When a germanium–oxygen defect pair (Ge_Zr–Oᵢ) in monoclinic zirconium dioxide (charge -2, on the O site with 3 Zr at 2.05 to 2.16 Å) is calculated with r²SCAN (remark: such values missed their lab check, which had only other elements), the initial-state Zr 3d binding-energy shift from the perfect crystal (one atom 1.9 Å from the defect's centre) is -0.32 eV, the initial-state Zr 3d binding-energy shift from the perfect crystal (one atom 2.0 Å from the defect's centre) is -0.58 eV, the initial-state Zr 3d binding-energy shift from the perfect crystal (one atom 3.3 Å from the defect's centre) is 0.02 eV and the initial-state Zr 3d binding-energy shift from the perfect crystal (one atom 3.8 Å from the defect's centre) is -0.33 eV. When a single gas-phase pair of neutral Kr and Ta atoms (lowest electronic state found, spin-unrestricted) is calculated with scalar-relativistic r2SCAN, the net number of unpaired spins (2.4 Å apart) is 5, the net number of unpaired spins (2.6 Å apart) is 3, the net number of unpaired spins (2.8 Å apart) is 3, the net number of unpaired spins (3 Å apart) is 3, the net number of unpaired spins (3.25 Å apart) is 3 and the net number of unpaired spins (3.5 Å apart) is 3. When an O atom (bonded to 1 In and 3 Zn; 2.87 Å from the defect) at interstitial H (charge -1; as a hydroxyl; nearest metals Zn at 2.7 Å, Ga at 2.7 Å, Zn at 2.7 Å, In at 2.8 Å and In at 3.0 Å) in amorphous In-Ga-Zn oxide (In:Ga:Zn = 4:2:3) is calculated with r²SCAN (remark: not checked against measurements; a learned potential made the glass; metals trap two of the electrons, and in HSE06 such forms are almost never as stable as charge +1; includes a lasting rearrangement of the glass; without the cell's charged background, about 0.2 eV higher per unit of positive charge; with the core hole its sign may differ), the initial-state O 1s binding-energy shift (relative to its element's mean in the defect-free film) is 0.29 eV and the initial-state O 1s binding-energy shift (relative to the same atom without the defect) is -0.17 eV. We ran ωB97M-V//ωB97X-D3(BJ) on the gas-phase dissociative electron attachment e⁻ + Ta(NtBu)(NMe2)3 → Ta(NtBu)(NMe2)2 + NMe2⁻ (remark: not checked against measurements) and found that its thermochemical threshold energy at 0 K is 3.52 eV. We ran PBE0-D3(BJ)//ωB97X-D3(BJ) on gas-phase dissociative attachment (e + Fe(CO)₃ → CO + Fe(CO)₂⁻) (remark: not checked against measurements; a ground state's spin is unsure) and found that its thermochemical threshold energy at 0 K is 0.47 eV. We ran harmonic transition-state theory on rev-vdW-DF2 on the reaction Mo((CH3)3CN)(N(CH3)2)2* → Mo((CH3)3CN)(N(CH3)2)* + N(CH3)2* on Mo(111) (remark: this method missed its lab check on barriers) and found that its log10 of the forward rate constant in s⁻¹ (200 °C) is 11.0, its log10 of the forward rate constant in s⁻¹ (300 °C) is 11.3, its log10 of the forward rate constant in s⁻¹ (400 °C) is 11.5 and its log10 of the backward rate constant in s⁻¹ (300 °C, per site at unit coverages) is 4.6. We ran rev-vdW-DF2//r2SCAN+rVV10 on TiCl4 adsorbed on pristine W(110) (1.13 nm² cell) (remark: this method missed its lab check on desorption) and found that its molecular adsorption energy (negative if bound) is -3.39 eV. When the gas-phase dissociation TiCpMe3 → TiMe3 + Cp is calculated with ωB97M-V//ωB97X-D3(BJ) (remark: not checked against measurements), the bond dissociation energy at 0 K is 3.66 eV. When the transfer of an acetylacetonate ligand from Ru(acac)(CO)₂* to the Ru(101̄1) surface, leaving Ru(CO)₂* (acac: acetylacetonate) is calculated with harmonic transition-state theory on RPBE//rev-vdW-DF2, the log10 of the forward rate constant in s⁻¹ (200 °C) is -1.1, the log10 of the forward rate constant in s⁻¹ (300 °C) is 1.2, the log10 of the forward rate constant in s⁻¹ (400 °C) is 2.9 and the log10 of the backward rate constant in s⁻¹ (300 °C, per site at unit coverages) is 2.6. When gaseous TaF2(OH) (name: difluoro(hydroxo)tantalum) is calculated with binary-encounter-Bethe (BEB) theory on Hartree-Fock orbitals with an ωB97M-V threshold (remark: not checked against measurements; Hartree-Fock's electronic state may differ from DFT's), the total electron-impact ionization cross section at 50 eV is 7.07 Å², the total electron-impact ionization cross section at 70 eV is 7.81 Å², the total electron-impact ionization cross section at 100 eV is 7.98 Å², the total electron-impact ionization cross section at 200 eV is 6.89 Å², the total electron-impact ionization cross section at 500 eV is 4.38 Å² and the total electron-impact ionization cross section at 1000 eV is 2.74 Å². We ran HSE06 at r2SCAN's lattice on an iron–hydrogen defect pair (Fe_Ga–Hᵢ) in monoclinic gallium(III) oxide (charge +1, at a 6-fold site of Ga, Cs symmetry, local vibrational mode: the highest of 3, mainly a stretch of O-H) (remark: rough, as the stretch pulls hard on its neighbours) and found that its harmonic wavenumber is 2172 cm-1. When a (100) superlattice of rutile TiO2 and SiO2 (1 and 1 cation planes in turn, stress-free, space group Cmmm, the ideal rutile cell's axes, single domain at 0 K and fixed strain) is calculated with r2SCAN+rVV10 with PBEsol's Born charges and ε∞ (remark: this method missed its lab check; undoped rutile TiO2 comes out much too soft), the lowest principal static permittivity is 19.1, the middle principal static permittivity is 33.5 and the highest principal static permittivity is 126. We ran r²SCAN on an aluminum–silicon defect pair (Al_Si–Si_N) in β-silicon nitride (charge +2, C1 symmetry, local vibrational mode: the 3rd highest of 3, mostly of atoms other than the defect's Al, in a phonon gap) (remark: its lab check passed, but had no case like this; may lie within the host's longitudinal optical band) and found that its harmonic wavenumber is 775 cm-1. When HfCl4 adsorbed on a full inhibitor layer of bis(dimethylamino)dimethylsilane (bound by SiMe2(NMe2)2 + H* → SiC4H12N* + C2H7N; 2.1 per nm²) on a-SiO₂ slab with 4.1 surface OH per nm² (1.45 nm² cell, gas at 10 Pa) is calculated with transition-state theory on r2SCAN+rVV10 (remark: not checked against measurements; one patch of a glass that a learned potential made; the slab has a lower form; with estimated vibrations), the log10 of the equilibrium fractional coverage by the intact molecule, ignoring reactions (250 °C) is -3.2. When the reaction of HF with Si(SiH₃)₄ in water to give SiF(SiH₃)₃ and SiH₄ (undissociated molecules at 1 mol/L in pure water, no explicit solvent) is calculated with ωB97M-V/C-PCM//B3LYP-D4 (remark: checked against only a few measurements), the Gibbs energy of reaction at 25 °C is -79.9 kJ/mol. We ran scalar-relativistic r2SCAN on a single gas-phase pair of neutral Al and Tc atoms (lowest electronic state found, positive if the Tc end is positive) and found that its dipole moment (1.8 Å apart) is 0.28 D, its dipole moment (2 Å apart) is 0.44 D and its dipole moment (2.2 Å apart) is 0.55 D. We ran r2SCAN+rVV10 on the reaction HF(g) → HF(surface, split or whole) on OH/H₂O-terminated GaN(0001) (3:1, one ligand on every top Ga) after HF adsorption at 1.0 nm⁻² (1.05 nm² cell) (remark: not checked against measurements; the polar slab has an unscreened field; the starting surface has a lower form) and found that its mean reaction energy (from zero up to this coverage) is -1.30 eV. When gaseous YCl2⁺ (singlet, cation of: yttrium dichloride) is calculated with ωB97X-D3(BJ), the harmonic wavenumber (mode 1 of 3 in ascending order) is 86 cm-1, the harmonic wavenumber (mode 2 of 3 in ascending order) is 434 cm-1 and the harmonic wavenumber (mode 3 of 3 in ascending order) is 451 cm-1. When the gas-phase dissociative ionization e⁻ + GaH2(NEtMe) → GaH2⁺ + NEtMe + 2 e⁻ is calculated with r2SCAN-D4//ωB97X-D3(BJ) (remark: not checked against measurements), the thermochemical threshold energy at 0 K is 10.35 eV. We ran DLPNO-CCSD(T)/CBS//B3LYP-D4 plus ωB97M-V/SMD solvation with no outer waters and a literature proton hydration energy on the aqueous equilibrium [TiO(OH)4]²⁻ + Cl⁻ + H⁺ ⇌ [TiO2Cl(OH)]²⁻ + 2 H2O (remark: not checked against measurements, and ωB97M-V/SMD's mean absolute error on binding constants is 8.1 log units) and found that its log10 of the equilibrium constant at 25 °C is 12.9. We ran transition-state theory on r2SCAN+rVV10 on the reaction Ta-O + H2 → Ta-H + H-O of one molecule with one Ta-O bond in amorphous Ta2O5 (at one 1.92 Å bond picked for a low transition state, with the attacked Ta bonded to 5 O, and the leaving O to 2 Ta at an angle of 132° to the bond) (remark: not checked against measurements; a learned potential made the glass; may be several orders of magnitude too high; the search is unsure in glasses with a metal; reducing the cations instead may be far more favourable; the attacked bond doesn't fully break; no tunnelling or back reaction) and found that its log10 of the rate constant in s⁻¹ (once the molecule is beside the bond, 25 °C) is -1.9 and its log10 of the rate per bond in s⁻¹ (in equilibrium with the gas at 1 bar, 25 °C) is -12.0. When gaseous SnMe3(NCO) (name: (isocyanato)trimethyltin) is calculated with ωB97M-V//ωB97X-D3(BJ), the change in the cation's energy on relaxing from the neutral's geometry is -0.61 eV. When Mo(CO)₅ on a tetragonal MoSi₂(110) surface terminated by both Mo and Si atoms is calculated with rev-vdW-DF2 (remark: this method missed its lab check; a pose with a barely broken bond is lower; some starts fell apart, so it may be short-lived), the formation energy (against Mo(s), CH4(g), H2O(g) and H2(g)) is 7.03 eV. We ran r2SCAN+rVV10//rev-vdW-DF2 on the reaction Rh(cod)(Cp)* + O* → Rh(Cp)* + cyclo[CH(O)CH2CH2CHCHCH2CH2CH]* on Rh(111) (cod: 1,5-cyclooctadiene) (remark: this method puts whole depositions too far uphill; the slab's lower magnetic state isn't used) and found that its reaction energy (each species adsorbed separately) is -0.77 eV. When the gas-phase protolysis SiH(CH3)3 + HI → SiHI(CH3)2 + CH4 is calculated with transition-state theory with Eckart tunneling on ωB97M-V//ωB97X-D3(BJ) (remark: this method missed its lab check on rates), the log10 of the reaction probability per collision (100 °C, high-pressure limit) is -23.0, the log10 of the reaction probability per collision (200 °C, high-pressure limit) is -18.9, the log10 of the reaction probability per collision (300 °C, high-pressure limit) is -16.3 and the log10 of the reaction probability per collision (400 °C, high-pressure limit) is -14.4. We ran ωB97M-V//ωB97X-D3(BJ) on the gas-phase dissociation Ir(acac)(C4H6) → Ir(acac) + 1,3-C4H6 (acac: acetylacetonato, ligand: butadiene) (remark: not checked against measurements) and found that its bond dissociation energy at 0 K is 4.10 eV. When LaAuBi₂ in P4/nmm, tetragonal (r2SCAN structure) is calculated with PBEsol + Boltzmann transport with a constant mean free path (remark: not checked against measurements; without dispersion, so weakly bound layers or chains may lie too far apart), the transverse orbital magnetoresistance Δρ/ρ (averaged over three axes, with field times mean free path at 100 T nm) is 3.6 %, the transverse orbital magnetoresistance Δρ/ρ (averaged over three axes, with field times mean free path at 1000 T nm) is 93 %, the longitudinal orbital magnetoresistance Δρ/ρ (averaged over three axes, with field times mean free path at 100 T nm) is 1.7 % and the longitudinal orbital magnetoresistance Δρ/ρ (averaged over three axes, with field times mean free path at 1000 T nm) is 26 %. We ran B2GP-PLYP-D3(BJ)//ωB97X-D3(BJ) on the gas-phase dissociative ionization e⁻ + ZnEt(NiPr2) → Zn(NiPr2) + C2H5⁺ + 2 e⁻ (remark: not checked against measurements) and found that its thermochemical threshold energy at 0 K is 11.05 eV. We ran DD-PBE0 on an O vacancy that has trapped two H in amorphous In–Ga oxide of composition In:Ga = 3:1 (remark: a learned potential made the glass; not checked against measurements; in r2SCAN it would probably ionise first at some sites) and found that its standard deviation over sites of the lowest single-hop barrier (charge 0, H moves among the metals) is 0.26 eV. When the aqueous reaction HF + SiF3(CH2SiH3) → SiH3(CH3) + SiF4 (undissociated molecules at 1 mol/L in pure water, no explicit solvent) is calculated with r2SCAN-D4/SMD//B3LYP-D4 (remark: checked against only a few measurements; the continuum hydrates HF too weakly), the Gibbs energy of reaction at 25 °C is -101.4 kJ/mol. We ran HSE06 on wurtzite GaN with Sc on 66.7% of the cation sites (stress-free, one quasi-random Sc32Ga16N48 cell) (remark: not checked against measurements) and found that its longitudinal sound speed along c at open circuit is 7.22 km/s. When the Ti_Al + C_i defect complex in copper dialuminide (CuAl₂) in I4/mcm, tetragonal (θ phase structure, 96-site supercell, 2.01 Å apart, sharing 2 host neighbours, C beside 2 Al and 2 Cu) is calculated with PBEsol on rescaled r2SCAN geometries (remark: not checked against measurements; the interaction reaches far, so further shells and periodic images may matter), the binding energy (positive if they attract) is 0.258 eV.